Simulation summary

Formula	Space group	Case	experiment	Functional	Remark	Total magnetic moment per atom [Bohr magnetons per atom]
NbMnSr₂O₆	Fm-3m	-	-	r2SCAN meta-GGA	-	0.40
PtFe	Pm-3m	-	PtFe (L1_0, P4/mmm): saturation moment per atom 1.7 μB (approximate value, magnetometry)	DFT (PBEsol)	not the ground state	1.70
Mn4SnC2As	P-6m2	-	-	r2SCAN meta-GGA	not the ground state	1.26
CuNi₅	P4/mmm	-	-	r2SCAN meta-GGA	-	0.56
HfFe2Al	Fm-3m	+2% uniaxial strain along [110]	-	MN15-L	-	1.09
NiCoScGe₂	I-4m2	-	-	r2SCAN meta-GGA	-	0.25
Cu₂Cr₂SbS₆	C2/m	parallel spins	-	HSEsol	-	0.45
B2 FeRh	Pm-3m	-	saturation moment per atom 1.85 μB (CsCl-type, polycrystal, 52.0 at.% Rh; high-temperature ferromagnetic phase, extrapolated to 0 K, magnetization)	r2SCAN meta-GGA	-	2.20
CrSeS	P3m1	lattice fixed to that of VSeS	-	SCAN+rVV10	-	0.79
InCu₃O₆	Cmmm	-	-	HSE06 hybrid DFT	-	0.40
MnAg3Se4	I-42m	spins ferromagnetic	-	r2SCAN meta-GGA	-	0.26
CsCl-type CoSi	Pm-3m	-	-	vdW-DF-cx	-	0.22
Sn₂Co₃Cr₂	R3m	ε_biax = +2% in the (0001) plane	-	DFT (PBEsol)	-	0.72
ReCs₂F₂I₄	I4/mmm	-	-	BEEF-vdW	-	0.33
USb₂	Pnma	-	-	r2SCAN meta-GGA	-	0.76
Pt₉MnTa₂	P4/mmm	lattice fixed to that of Zr₂MnPt₉	-	r2SCAN meta-GGA	-	0.41